{"compound": "clean W(110)", "system": "surface W atom (bonded to 10 W, and to Sn of the adsorbate; level with the adsorbate-free surface's top heavy atom; one of 2 alike) beside reacted SnCl4 (split into Sn (on W) and 4 × Cl (on W)), adsorbate coverage of 0.88 per nm²", "method": "r2SCAN on r2SCAN+rVV10 geometries", "remark": "other products may be lower", "ground-state QTAIM charge of W [e]": -0.07, "Bader charge of W with the core hole (hole charge included) [e]": -0.69, "spread of the W 4f7/2 initial-state shifts across like atoms (highest minus lowest) [eV]": 0.25}